Simulation summary

YAuSn (P63mc, no. 186) by DFT (PBEsol) => density of states within about 0.2 eV of the Fermi level 0.147 states/eV per atom, Drude plasma energy (mean over directions) 1.755 eV, Drude plasma energy (in the basal plane) 1.990 eV, Drude plasma energy (along c) 1.151 eV, resistivity times mean free path, ρλ (mean over directions) 84.07 10⁻¹⁶ Ω m², resistivity times mean free path, ρλ (in the basal plane) 69.96 10⁻¹⁶ Ω m²